DFT results

1. LuFe2O4 [C2/m]: r²SCAN+U electrons per atom (filled shells, O 2p) 5.1, band centre from the Fermi level (filled shells, O 2p) -4.91 eV
2. RbTaTeO6 [P-31c]: r2SCAN electrons per atom (filled shells, Te 5p) 1.2, band centre from the valence band top (filled shells, Te 5p) -4.90 eV, electrons per atom (filled shells, O 2p) 4.9, band centre from the valence band top (filled shells, O 2p) -1.87 eV
3. Ag6Zn5Sn [P2/m]: r2SCAN electrons per atom (filled shells, Sn 5p) 3.6, band centre from the Fermi level (filled shells, Sn 5p) -3.67 eV
4. Hf2Pd2Au [Cmcm]: r2SCAN electrons per atom (filled shells, Hf 5d) 2.9, band centre from the Fermi level (filled shells, Hf 5d) -2.85 eV, electrons per atom (filled shells, Pd 4d) 9.2, band centre from the Fermi level (filled shells, Pd 4d) -3.72 eV, electrons per atom (filled shells, Au 5d) 9.5, band centre from the Fermi level (filled shells, Au 5d) -5.43 eV
5. Ca4Au5Si2 [P2/m]: r2SCAN electrons per atom (filled shells, Au 5d) 9.8, band centre from the Fermi level (filled shells, Au 5d) -4.79 eV, electrons per atom (filled shells, Si 3p) 3.5, band centre from the Fermi level (filled shells, Si 3p) -3.03 eV
6. BaCu2Sb2 [I4/mmm]: r2SCAN electrons per atom (filled shells, Ba 5p) 6.0, band centre from the Fermi level (filled shells, Ba 5p) -13.71 eV, electrons per atom (filled shells, Cu 3d) 9.8, band centre from the Fermi level (filled shells, Cu 3d) -3.01 eV, electrons per atom (filled shells, Sb 5s) 1.7, band centre from the Fermi level (filled shells, Sb 5s) -9.56 eV
7. Sc3Pd4Cd [R-3m]: r2SCAN electrons per atom (filled shells, Sc 3d) 1.8, band centre from the Fermi level (filled shells, Sc 3d) -2.44 eV, electrons per atom (filled shells, Pd 4d) 9.3, band centre from the Fermi level (filled shells, Pd 4d) -3.50 eV, electrons per atom (filled shells, Cd 4d) 10, band centre from the Fermi level (filled shells, Cd 4d) -9.03 eV
8. ScRuSb [Pnma]: r2SCAN electrons per atom (filled shells, Sc 3d) 1.9, band centre from the Fermi level (filled shells, Sc 3d) -2.13 eV, electrons per atom (filled shells, Ru 4d) 7.6, band centre from the Fermi level (filled shells, Ru 4d) -2.36 eV, electrons per atom (filled shells, Sb 5s) 1.5, band centre from the Fermi level (filled shells, Sb 5s) -10.52 eV
9. ScCuGe2 [Cmcm]: r2SCAN electrons per atom (filled shells, Ge 4p) 3.1, band centre from the Fermi level (filled shells, Ge 4p) -4.01 eV
10. ZrNbMoIr [F-43m]: r2SCAN electrons per atom (filled shells, Ir 5d) 7.8, band centre from the Fermi level (filled shells, Ir 5d) -3.92 eV
11. Ba3In2PaO9 [P-3m1]: r2SCAN electrons per atom (filled shells, Ba 5p) 5.9, band centre from the Fermi level (filled shells, Ba 5p) -10.95 eV, electrons per atom (filled shells, In 5s) 0.5, band centre from the Fermi level (filled shells, In 5s) -4.88 eV, electrons per atom (filled shells, In 5p) 0.7, band centre from the Fermi level (filled shells, In 5p) -2.98 eV
12. LaMnAl11 [C2/m]: r2SCAN electrons per atom (filled shells, La 5d) 2.4, band centre from the Fermi level (filled shells, La 5d) -2.67 eV, electrons per atom (filled shells, La 4f) 0.2, band centre from the Fermi level (filled shells, La 4f) -1.25 eV, electrons per atom (filled shells, Mn 3d) 5.9, band centre from the Fermi level (filled shells, Mn 3d) -2.34 eV
13. LiTlZnSe2 [C2/m]: r2SCAN electrons per atom (filled shells, Tl 6s) 1.9, band centre from the valence band top (filled shells, Tl 6s) -4.57 eV, electrons per atom (filled shells, Tl 6p) 1.0, electrons per atom (filled shells, Zn 3d) 10, band centre from the valence band top (filled shells, Zn 3d) -6.58 eV, electrons per atom (filled shells, Se 4p) 5.1
14. La5Te5S [C2/m]: r²SCAN+rVV10 electrons per atom (filled shells, La 5d) 2.1, electrons per atom (filled shells, La 4f) 0.2, band centre from the Fermi level (filled shells, La 4f) -2.41 eV, electrons per atom (filled shells, Te 5s) 1.6, band centre from the Fermi level (filled shells, Te 5s) -11.62 eV, electrons per atom (filled shells, Te 5p) 4.4
15. Sc3Mg4Ag [P4/mmm]: r2SCAN electrons per atom (filled shells, Sc 3d) 2.1, band centre from the Fermi level (filled shells, Sc 3d) -0.88 eV, electrons per atom (filled shells, Ag 4d) 9.9, band centre from the Fermi level (filled shells, Ag 4d) -5.17 eV
16. strontium tantalum oxynitride (SrTaO2N) [Pmn21]: r2SCAN electrons per atom (filled shells, Ta 5d) 2.5, band centre from the valence band top (filled shells, Ta 5d) -4.35 eV, electrons per atom (filled shells, O 2p) 5.1, band centre from the valence band top (filled shells, O 2p) -3.74 eV, electrons per atom (filled shells, N 2p) 4.3, band centre from the valence band top (filled shells, N 2p) -2.42 eV